Calculated properties

gas-phase reaction WCl5 + Si(NH2)4 → W(NH2)Cl4 + SiCl(NH2)3, second reactant: a molecular model of an amino group; surface modeled: silicon nitride; transition-state theory with Eckart tunneling on r2SCAN-D4//ωB97X-D3(BJ) (remark: not checked against measurements; another of the model's groups binds in the highest saddle, which may lie too low; overstated, as the saddle lies below the reactants; strong spin-orbit coupling is left out); log10 k at 100 °C (high-pressure limit, k in cm³ molecule⁻¹ s⁻¹): -14.6; log10 k at 200 °C (high-pressure limit, k in cm³ molecule⁻¹ s⁻¹): -15.0; log10 k at 300 °C (high-pressure limit, k in cm³ molecule⁻¹ s⁻¹): -15.3; log10 k at 400 °C (high-pressure limit, k in cm³ molecule⁻¹ s⁻¹): -15.5
amorphous In-Ga oxide (In:Ga = 1:1), O atom (bonded to 1 In and 2 Ga; 2.89 Å from the defect) at interstitial H (charge +1; as a hydroxyl; nearest metals Ga at 2.3 Å, Ga at 2.3 Å, Ga at 2.5 Å, Ga at 2.9 Å and In at 3.2 Å); r2SCAN (remark: such values missed their lab check; a learned potential made the glass); ¹⁷O quadrupolar coupling constant C_Q: 5.42 MHz; quadrupolar asymmetry: 0.87
3C-SiC, Cu replacing Si; DD-RSH-CAM (remark: this method missed its lab check on levels); zero-phonon line for hole capture in charge state -1: 1.31 eV; relaxation energy for hole capture in charge state -1: 0.33 eV; mean phonon energy E<sub>ph</sub> for capture of a hole by the -1 charge state: 72 meV; S (Huang–Rhys, lower bound) for h⁺ capture at q = -1: 4.6; classical NMP hole-capture barrier (initial charge state -1): 0.73 eV; emission peak energy for radiative hole capture in charge state -1: 0.98 eV
F-doped silicon oxide (SiOF) with 7 at.% F (amorphous Si<sub>36</sub>F<sub>8</sub>O<sub>68</sub> model), reaction Si-O + HCl → Si-Cl + H-O of one molecule with one Si-O bond, for a single Si–O bond of 1.6 Å chosen as representative, the attacked Si having 3 O and 1 F nearest neighbours and the leaving O having 2 Si subtending 136°, molecule adjacent prior to reaction; r2SCAN+rVV10 (remark: the glass is a bond-switching model); leaving-group distance d(Si–O_lg) at the attacked Si: 1.60 Å; d(Si–Cl) between the attacked atom and the Cl from the molecule: 3.23 Å; r(Cl_mol···H_transferred): 1.30 Å; internuclear distance r from the migrating H to the leaving-group O: 2.70 Å
hydroxylated monoclinic ZrO<sub>2</sub>(-111) with 4.5 bridging OH nm⁻², reaction O-H* + MoO2Cl2 → O-MoO2Cl* + HCl at a full inhibitor layer of acetylacetone (enol) (bound by Hacac + OH* → C5H7O2* + H2O; 3.0 per nm²), less one molecule per cell,, 1.33 nm² supercell, gas pressure 10 Pa; transition-state theory on ωB97M-V//r2SCAN+rVV10 (remark: not checked against measurements; from a constrained structure, not a true saddle; the reference layer relaxed to a lower form; with estimated vibrations); log10 of the reactive uptake coefficient at 400 °C: 0.0
amorphous oxide of In and Zn in the atomic ratio 1:5, Zn atom (neighbours O at 1.95, 2.01, 2.04 and 2.05 Å; nearest metal Zn at 2.78 Å; 2.26 Å from the defect) at an O vacancy holding one H (charge 0; as H on metal; the missing O was bonded to 1 In and 2 Zn; nearest metals In at 1.7 Å, Zn at 2.2 Å, Zn at 2.5 Å, Zn at 2.6 Å and Zn at 3.1 Å); r2SCAN (remark: a learned potential made the glass; this form is never the stable one in HSE06); local s spin magnetization inside the PAW sphere: -0.001 electrons; p spin population ρ<sub>p</sub> inside the atom's PAW sphere: -0.001 electrons; atomic d spin population ρ<sub>d</sub> within the PAW radius: 0.003 electrons
the aqueous equilibrium C2H7O7P2⁻ ⇌ C2H6O7P2²⁻ + H⁺, ligand, in any protonation state: 1-hydroxyethane-1,1-diphosphonate; PBE0-D3(BJ)/SMD//B3LYP-D4 with no outer waters and a literature proton hydration energy (remark: the same calculation in ωB97M-V/SMD missed its lab check; the method's mean absolute error on like measurements is 3.8 log units); pKa value at 25 °C: 8.4
decomposition of adsorbed SiCl<sub>2</sub>(CH<sub>3</sub>)<sub>2</sub> to adsorbed SiCl<sub>2</sub>CH<sub>3</sub> and adsorbed CH<sub>3</sub> on the W(110) surface; RPBE//rev-vdW-DF2 (remark: a lower path, on which other bonds change too, may exist); TS energy vs. gas-phase reactant: 1.58 eV
the reaction TiCpCl3* → TiCl3* + (Cp)* on Al-terminated γ-TiAl(110); harmonic transition-state theory on rev-vdW-DF2 (remark: this method missed its lab check on barriers; DFT didn't follow the whole path; the saddle is mainly another motion than the bond's breaking); log10 k<sub>f</sub>(200 °C) in s⁻¹: 2.4; log10 k<sub>f</sub>(300 °C) in s⁻¹: 4.0; log10 k<sub>f</sub>(400 °C) in s⁻¹: 5.2; lg(k<sub>rev</sub>/s⁻¹) at 300 °C, site-normalised, unit coverages: 0.7; log10 of the reaction probability per gas-surface collision at 300 °C: -5.0
InSb (space group F-43m, no. 216), (111) coherent twin boundary, rotational twin, 3% out-of-plane tensile strain, constant-stress energetics (work against the stress included); HSE06 on r2SCAN geometries (remark: the cell has little or no gap); change in electron potential energy across the fault in the direction of the cation face: -0.001 eV
the asymmetric 76° grain boundary (-1 -5 2)/(-1 1 0) in C49 ZrSi2; RPBE (remark: not checked against measurements); interfacial energy of the grain boundary: 1.13 J m⁻²
5-layer WSe<sub>2</sub> with AbA BcB AbA BaB AbA stacking, site letters run upward through the stack, cations lowercase and anions uppercase; rev-vdW-DF2 (remark: not checked against measurements); a (constrained to the monolayer lattice constant a<sub>ML</sub>): 3.299 Å; interlayer E<sub>bind</sub> (per interface): 22.79 meV/Å^2; electrostatic potential offset between vacuum plateaus (top minus bottom): 0.0 mV; out-of-plane 2D polarisation (positive upwards): 0.000 pC/m
Au(111) substrate with a pseudomorphic Nb coating, 2-ML overlayer; r2SCAN+rVV10; WF: 4.69 eV; closest film–substrate contact to Au, first film layer: 2.87 Å; Bader charge per atom in the first layer: 0.45 e; magnitude of the Hirshfeld spin population N↑ − N↓ per atom in the top layer: 0.00 Bohr magnetons; d-band center of the top layer relative to the Fermi level: 0.88 eV
C (space group Fd-3m), O on C's site next to a vacancy of C, charge -2, spin 1, about Cs symmetry; PBEsol on HSE06 geometries (remark: such values missed their lab check; not corrected for spin contamination; values under 150 MHz may be the supercell's); D<sub>SS</sub>: 2746 MHz; magnitude of the zero-field splitting parameter E (spin-spin contribution only): 64 MHz
Be<sub>2</sub>Re (space group P6<sub>3</sub>/mmc, no. 194), cell and coordinates from the r²SCAN meta-GGA; LAK + Boltzmann transport with a constant mean free path (remark: the same calculation in r2SCAN missed its lab check); low-field Hall coefficient R<sub>0</sub> for H ∥ a at T = 295 K: 0.444 ×10⁻¹⁰ m³/C; ordinary weak-field Hall coefficient at 295 K with the field along the c axis (negative for electron-like carriers): -2.52 ×10⁻¹⁰ m³/C; directional mean of the ordinary Hall coefficient for ω<sub>cτ</sub> ≪ 1 at 295 K (R<sub>H</sub> < 0 for electrons): -0.545 ×10⁻¹⁰ m³/C
Co_6 cluster adsorbed on Mo(110), adsorption only, no surface reaction; RPBE (remark: the same calculation in r2SCAN+rVV10 missed its lab check; its magnetic state differs between methods); energy of the heaped or upright form less the flat-lying form: 0.71 eV
gaseous Mo(CO)(CNMe), name: carbonyl(methyl isocyanide)molybdenum; CCSD(T)//ωB97X-D3(BJ) (remark: a ground state's spin is unsure); vertical ionization energy: 6.56 eV
amorphous SiO<sub>2</sub> with 4.1 OH/nm², RuO4 adsorbed on a full inhibitor layer of 2,2,6,6-tetramethyl-3,5-heptanedione (enol) (bound by Hthd + OH* → C11H19O2* + H2O; 1.4 per nm²), lateral cell area: 1.45 nm²; transition-state theory on HSE06-D3(BJ)//r2SCAN+rVV10 (remark: not checked against measurements; one patch of a glass that a learned potential made; the reference layer relaxed to a lower form; the slab has a lower form; with estimated vibrations); activation energy of non-dissociative desorption at 250 °C (Arrhenius): 0.36 eV; lg(k<sub>des</sub>/s⁻¹), molecular desorption, T = 150 °C: 11.0; lg(k<sub>des</sub>/s⁻¹), molecular desorption, T = 250 °C: 11.9; lg(k<sub>des</sub>/s⁻¹), molecular desorption, T = 350 °C: 12.4
β-ZrF<sub>4</sub>(100) slab, reaction Zr* + 4 F* + 2 HI(g) → Zr vacancy + ZrF2I2(g) + 2 HF(g) at a top Zr atom (originally bonded to 6 F), lateral cell area of 1.54 nm²; HSE06-D3(BJ)//r2SCAN+rVV10 (remark: r2SCAN+rVV10 missed its lab check on which materials etch); overall reaction energy, normalised to the number of atoms removed: 3.54 eV
IrF adsorbed on Ir(111) precovered with 3.9 C per nm², 1.03 nm² cell; rev-vdW-DF2 (remark: the search may have missed a lower arrangement of the layer); Bader charge on the adsorbate (net): 0.05 e; adsorption-induced work function change: 0.26 eV; highest unscaled harmonic adsorbate frequency ω<sub>max</sub>: 617 1/cm
GaInZnO<sub>4</sub> (space group R3m, no. 160), Ti replacing In, ordered host, defect in charge state +1; r2SCAN; Ti self-force constant along the softest principal axis: 11.3 eV/Å²; middle eigenvalue of the on-site force-constant matrix of Ti: 18.3 eV/Å²; on-site force constant of Ti along the stiffest direction: 18.3 eV/Å²
freestanding anatase-phase (I41/amd) TiO<sub>2</sub> nanosheet with (112) faces and 6 cation layers, 1 O replaced by 2 Cl apiece on each surface per 29 Å² cell; LDA on r2SCAN+rVV10 geometries (remark: not checked against measurements); γ<sub>surf</sub> (mean of both faces, relative to the crystal and free HCl and H2O at 0 K): 0.50 J m⁻²; E(products) − E(reactants) per O replaced by 2 Cl when the clean slab reacts with HCl and liberates H<sub>2</sub>O: -1.078 eV; magnitude of the vacuum potential step across the slab: 0.00 eV
bixbyite In<sub>2</sub>O<sub>3</sub> (space group Ia-3, no. 206), Hf replacing In, charge +1, on the In site with 6 O at 2.13 to 2.23 Å, atom: In with 6 O at 2.17 to 2.24 Å, 3.4 Å from the defect; r2SCAN; In Bader charge q (ground state): 1.94 e; change in In Bader charge relative to the perfect crystal: 0.00 e
clean Cu(111), ordered monolayer of the carboxylic acid C7H5F9O2 (R-COOH → RCOO* + ½ H2, R = 1H,1H,2H,2H-perfluorohexyl), Γ = 3.04 molecules nm⁻², 1/cell; BEEF-vdW on rev-vdW-DF2 geometries (remark: not checked against measurements); grafting energy per molecule from the vapour onto the ungrafted surface (favourable when negative): -0.86 eV; bare-substrate work function: 4.97 eV